Calculated properties

## P21/c ZrO2 with 6.25% of the cations replaced by Y and 3.12% by W, 0 GPa, Zr29Y2WO64 quasirandom supercell, single configuration
DFT (LDA) results
remark: not checked against measurements
smallest pseudocubic lattice constant: 5.095 Å
intermediate pseudocubic lattice constant: 5.191 Å
largest pseudocubic lattice parameter: 5.244 Å

## O-deficient orthorhombic Pca2_1 HfO2 with uncompensated vacancies on 3.12% of the O sites, epitaxially constrained to the polar phase's -2% biaxially strained (001) plane, in its own most stable orientation, Hf32O62 cell
r²SCAN+rVV10 results
remark: not checked against measurements
smallest pseudocubic lattice constant: 4.915 Å
intermediate pseudocubic lattice constant: 5.126 Å
largest pseudocubic lattice parameter: 5.242 Å

## Y/Nb co-doped orthorhombic Pbcn HfO2 with 6.25% Y and 6.25% Nb on the cation sites, coherent with the (001) plane of the polar phase at -2% biaxial strain, in its own most stable orientation, one SQS supercell (Hf28Y2Nb2O64)
r²SCAN+rVV10 results
remark: not checked against measurements
smallest pseudocubic lattice constant: 4.930 Å
intermediate pseudocubic lattice constant: 5.135 Å
largest pseudocubic lattice parameter: 5.730 Å

## antipolar orthorhombic (Pbca) HfO2 with La on 12.5% of the cation sites and compensating vacancies on 3.12% of the O sites, clamped to the polar phase's (001) plane at 0% biaxial strain, in its own lowest orientation, one quasi-random Hf28La4O62 cell
DFT (LDA) results
remark: not checked against measurements
smallest pseudocubic lattice constant: 5.049 Å
intermediate pseudocubic lattice constant: 5.087 Å
largest pseudocubic lattice parameter: 5.211 Å

## orthorhombic antipolar Hf0.5Zr0.5O2 (space group No. 61, Pbca) containing barium on 3.12% of its cation sites and charge-balancing oxygen vacancies on 1.56% of its O sites, coherent with the (111) plane of the polar phase at -1% biaxial strain, in its own most stable orientation, one SQS supercell (Zr16Hf15BaO63)
DFT (LDA) results
remark: not checked against measurements
smallest pseudocubic lattice constant: 4.964 Å
intermediate pseudocubic lattice constant: 5.034 Å
largest pseudocubic lattice parameter: 5.196 Å

## P21/c HfO2 with 12.5% of the cations replaced by Sc and 6.25% by Mo, 0 GPa, Hf26Sc4Mo2O64 quasirandom supercell, single configuration
r²SCAN+rVV10 results
remark: not checked against measurements
smallest pseudocubic lattice constant: 5.071 Å
intermediate pseudocubic lattice constant: 5.171 Å
largest pseudocubic lattice parameter: 5.237 Å

## polar Pca2₁ ZrO2 with cation-site fractions of 6.25% Al and 6.25% Ta, coherent with the (001) plane of the polar phase at 0% biaxial strain, in its own most stable orientation, one SQS supercell (Zr28Al2Ta2O64)
DFT-PBEsol results
remark: not checked against measurements
smallest pseudocubic lattice constant: 5.012 Å
intermediate pseudocubic lattice constant: 5.046 Å
largest pseudocubic lattice parameter: 5.257 Å

## non-polar orthorhombic (Pbcn) HfO2 with S on 6.25% of the anion sites, Hf32O60S4 periodic cell, no epitaxial constraint, relaxed lattice
DFT-PBEsol results
remark: not checked against measurements
smallest pseudocubic lattice constant: 5.005 Å
intermediate pseudocubic lattice constant: 5.240 Å
largest pseudocubic lattice parameter: 5.696 Å

## antipolar orthorhombic (Pbca) HfO2 with Y on 12.5% of the cation sites and compensating vacancies on 3.12% of the O sites, clamped to the polar phase's (111) plane at 0% biaxial strain, in its own lowest orientation, one quasi-random Hf28Y4O62 cell
r²SCAN+rVV10 results
remark: not checked against measurements
smallest pseudocubic lattice constant: 5.043 Å
intermediate pseudocubic lattice constant: 5.115 Å
largest pseudocubic lattice parameter: 5.223 Å

## Y-doped polar orthorhombic HfO2 (Pca2₁) with Y on 6.25% of cation sites and charge-compensating vacancies on 1.56% of O sites, coherent with the (111) plane of the polar phase at +3% biaxial strain, in its own most stable orientation, one SQS supercell (Hf30Y2O63)
DFT-r2SCAN results
remark: not checked against measurements
smallest pseudocubic lattice constant: 5.119 Å
intermediate pseudocubic lattice constant: 5.129 Å
largest pseudocubic lattice parameter: 5.331 Å

## polar orthorhombic (Pca21) Hf0.5Zr0.5O2 with Lu on 6.25% of the cation sites and compensating vacancies on 1.56% of the O sites, clamped to the polar phase's (111) plane at 0% biaxial strain, in its own lowest orientation, one quasi-random Hf15Zr15Lu2O63 cell
DFT (LDA) results
remark: not checked against measurements
smallest pseudocubic lattice constant: 5.008 Å
intermediate pseudocubic lattice constant: 5.044 Å
largest pseudocubic lattice parameter: 5.196 Å

## Sc-doped polar orthorhombic HfO2 (Pca2₁) with Sc on 6.25% of cation sites and charge-compensating vacancies on 1.56% of O sites, coherent with the (111) plane of the polar phase at -3% biaxial strain, in its own most stable orientation, one SQS supercell (Hf30Sc2O63)
DFT (LDA) results
remark: not checked against measurements
smallest pseudocubic lattice constant: 4.931 Å
intermediate pseudocubic lattice constant: 4.964 Å
largest pseudocubic lattice parameter: 5.106 Å

## chromium-doped o-HfO2 (Pbcn), dopant content 12.5% of cation sites, compensating oxygen-vacancy content 3.12% of oxygen sites, 0 GPa, Hf28Cr4O62 quasirandom supercell, single configuration
r²SCAN+rVV10 results
remark: not checked against measurements
smallest pseudocubic lattice constant: 4.894 Å
intermediate pseudocubic lattice constant: 5.176 Å
largest pseudocubic lattice parameter: 5.625 Å

## Sr/Nb co-doped orthorhombic Pbcn HfO2 with 6.25% Sr and 12.5% Nb on the cation sites, 0 GPa, Hf26Nb4Sr2O64 quasirandom supercell, single configuration
DFT-PBEsol results
remark: not checked against measurements
smallest pseudocubic lattice constant: 4.950 Å
intermediate pseudocubic lattice constant: 5.184 Å
largest pseudocubic lattice parameter: 5.626 Å

## P21/c ZrO2 with 3.12% of the cations replaced by Si and 3.12% by Sn, 0 GPa, Zr30SiSnO64 quasirandom supercell, single configuration
DFT-PBEsol results
remark: not checked against measurements
smallest pseudocubic lattice constant: 5.144 Å
intermediate pseudocubic lattice constant: 5.171 Å
largest pseudocubic lattice parameter: 5.331 Å

## ZrO2 in the centrosymmetric, antipolar orthorhombic Pbca structure, polar-phase (011) in-plane lattice, ε∥ = 0%, this phase in its lowest-energy epitaxial orientation
DFT-PBEsol results
remark: not checked against measurements
smallest pseudocubic lattice constant: 5.023 Å
intermediate pseudocubic lattice constant: 5.074 Å
largest pseudocubic lattice parameter: 5.257 Å